Computed values

- Zr2SnPtS8, sheet, at the lattice parameters of Zr2SnPtSe8: DFT (PBE) electron affinity (EA) 5.93 eV
- ordered Sn0.375Si0.625 [Pmm2]: GFN1-xTB (tight binding) lowest zone-center optical phonon frequency (negative if imaginary) 20.31 cm^-1
- CuH [P63mc]: MACE-MPA-0 (machine-learned potential) (remark: without LO-TO splitting) highest-frequency Γ mode without LO–TO splitting 1119 cm^-1
- ordered Ta0.5Nb0.5 [Cmmm], shear strain of +1.5% between the [010] and [001] directions: SevenNet-l3i5 (machine-learned potential) lowest zone-center optical phonon frequency (negative if imaginary) 99.56 cm^-1